DFT results

## SnPb5SeTeS4 (space group Pm, no. 6)
r²SCAN-L results
remark: doubtful: it includes the strain energy of another functional's geometry
SnPb5SeTe5–SnPb5SeS5 mixing energy (Pm endmembers as reference): 20.55 meV/atom

## SnPb5SeTe2S3 (space group Pm)
DFT (PBEsol) results
SnPb5SeTe5–SnPb5SeS5 mixing energy (Pm endmembers as reference): 50.99 meV/atom